When Te substituting for Sb in Al4Sb3P [P-43m] (1 in 24) is calculated with r2SCAN, the unit-cell parameter a is 6.000 Å, the mean dopant-site bond length (CN = 4) is 2.742 Å and the volumetric strain based on volume per atom is 0.091 %. We ran r2SCAN+D3(BJ) on the (100) surface of YAu2Al2 [No. 139] (10.2-Å-thick slab) and found that its surface energy σ is 1.67 J m-2. We ran r2SCAN on the V(Pd)[0] defect (8-fold site) in LaPd4Zn [No. 65] (pure-element reservoirs, 36-atom supercell) and found that its defect formation enthalpy ΔHf is 1.73 eV. We ran r2SCAN on the (100) surface of BaEu2NiO5 [Immm] (5.7 Å film) and found that its surface energy σ is 1.39 J m-2.